According to N12, Bi substituting for Sn (Bi<sub>Sn</sub>) in Cu<sub>2</sub>CoSnSe<sub>4</sub> (I-42m, No. 121) (1/4 substitution) (remark: doubtful: the moment doesn't fit the electron count, so bands are partly filled on this k-mesh) has a total magnetization of the cell of 0.676 μB and a maximum local spin moment of 1.806 μB.

At the r2SCAN meta-GGA level, neutral antisite In on the P sublattice (In<sub>P</sub>) (site 1 of 3) in In<sub>5</sub>AlP<sub>4</sub>Sb<sub>2</sub> (Pmm2, No. 25) (24-atom supercell) (remark: doubtful) shows a total magnetization of the cell of 0.224 μB and a maximum local spin moment of 0.029 μB.

According to DFT (PBEsol), Cu substituting for Pt (next to 2 Mo, 6 Ni and 4 Pt) in MoPt6Ni5 (Cmmm) (1 in 18) (remark: doubtful) has a total magnetization of the cell of 5.698 μB.

According to r2SCAN meta-GGA, neutral antisite Al on the Se sublattice (Al<sub>Se</sub>) (site 2 of 2) in CaAl<sub>2</sub>Se<sub>4</sub> (Cccm, No. 66) (28-atom supercell) has a total magnetization of the cell of 1 μB and a maximum local spin moment of 0.218 μB.

At the vdW-DF level, Mo substituting for Ta in KNaLaTaO5 (P4/nmm) (1 in 4) shows a total magnetization of the cell of 1 μB and a maximum local spin moment of 0.730 μB.

According to optPBE-vdW, a neutral Sn interstitial in SrMnSn (P4/nmm) (24-atom cell) has a total magnetization of the cell of 0.028 μB and a maximum local spin moment of 3.689 μB.

According to r2SCAN meta-GGA, Pb substituting for Ga (Pb<sub>Ga</sub>) (2-fold site) in FeGa<sub>3</sub> (P4<sub>2</sub>/mnm, No. 136) (Pb doping level: 8.33%) has a total magnetization of the cell of 1 μB and a maximum local spin moment of 0.833 μB.

At the r2SCAN meta-GGA level, Na substituting for Ca in CaMnF6 (Fm-3m) (1 in 4) shows a total magnetization of the cell of 11 μB and a maximum local spin moment of 2.754 μB.

According to r2SCAN meta-GGA, neutral interstitial H (H<sub>i</sub>) in Sn<sub>2</sub>Ge<sub>3</sub>Si<sub>3</sub> (Amm2, No. 38) (32-atom supercell) (remark: doubtful: the moment doesn't fit the electron count, so bands are partly filled on this k-mesh) has a total magnetization of the cell of 0.778 μB and a maximum local spin moment of 0.063 μB.

At the r2SCAN meta-GGA level, Cu substituting for Ti in rhombohedral BaTiO3 (R3m) (1 in 9) shows a total magnetization of the cell of 3 μB and a maximum local spin moment of 0.987 μB.

At the r2SCAN meta-GGA level, Zn substituting for Si (Zn<sub>Si</sub>) (site 2 of 2) in moganite (SiO<sub>2</sub>) (C2/c, No. 15) (1/18 substitution) shows a total magnetization of the cell of 2 μB and a maximum local spin moment of 0.405 μB.

At the r2SCAN meta-GGA level, a neutral Ni vacancy (V<sub>Ni</sub>) in inverse spinel NiMn<sub>2</sub>O<sub>4</sub> (Imma, No. 74) (28-atom supercell) shows a total magnetization of the cell of 0.000 μB and a maximum local spin moment of 4.190 μB.